r²SCAN predicts that Tc2Ru5Ir [Amm2, orthorhombic] has a DOS at the Fermi level of 0.68 per eV per atom.

r²SCAN+rVV10 predicts that BaAgTeF [P4/nmm, tetragonal] has a G-modulus of 18.4 GPa, a modulus of elasticity of 49.1 GPa, a ν of 0.33, a crystal density of 6.65 g/cm3, a B of 47.4 GPa and a universal anisotropic index of 0.90.